1. 2H-BaNiO3 (P63/mmc), +1% biaxial strain in the (0001) plane: HSE (remark: doubtful) me* 1.40 m_0
2. Zn3SnHg2S6 (P1), -2.4% uniaxial strain along [100]: HSE V/N 23.6 Å^3/atom
3. Ru2CuAl (P4/mmm): PET-OMat-S (machine-learned potential) C44 140.8 GPa, Poisson's ratio from the Hill-averaged bulk and shear moduli 0.318, longitudinal wave velocity of the polycrystalline aggregate 5.829 km/s, S-wave velocity of the polycrystalline material 3.013 km/s, ΘD (elastic) 425.1 K
4. Mg5Zn (Amm2, orthorhombic), +1% biaxial strain in the (100) plane: PET-OMAD-S (machine-learned potential) V/N 20.9 Å^3/atom
5. Ge2NSc2Y2 (I4/mmm, tetragonal): r²SCAN lattice parameter a 4.305 angstrom, lattice parameter c 15.13 angstrom, calculated density 5.059 g/cm^3, mean nearest-neighbor separation 2.490 angstrom
6. S5SeV3 (P3m1, trigonal): HSE06+D3(BJ) calculated band gap 0.00 eV
7. Ba2InSn (Cm, monoclinic): HLE17 electronic density of states near the Fermi level (within about 0.2 eV) 0.702 states/eV per atom, mean Fermi velocity ⟨vF⟩ 3.237 10⁵ m/s
8. Li8ZrSnO8 (Amm2): G0W0+BSE Eb^exc of the direct-exciton ground state 1.376 eV, spectral position of the lowest-energy bright exciton 4.593 eV, n(589 nm) with excitonic effects 1.788